According to GGA-PBEsol, the band of the umbrella of CH3 bonded to Al (4 modes per cell) at the reacting site after the step O-SiMe3* + Al2Me6 → O-Al2Me5* + SiMe4 (earlier: SiMe3(NMe2) binds at O-H and loses NMe2 as HNMe2) on (101)-oriented alpha-cristobalite SiO$_2$ with 4.9 Q3 Si-OH surface sites per nm² (cell covering 1.6 square nanometres) (remark: not checked against measurements; the product may have lower forms) has an IR intensity per cell from the dynamic dipole normal to the surface of 32 km/mol.